hybrid DFT (HSE06) predicts that Zn on Si's site next to interstitial Fe in diamond cubic Si in Fd-3m (charge 0, spin 2, about Cs symmetry) has a net unpaired spin on all iron atoms combined of 3.16 electrons, a net unpaired spin on all silicon atoms combined of 0.77 electrons and a net unpaired spin on all zinc atoms combined of 0.08 electrons.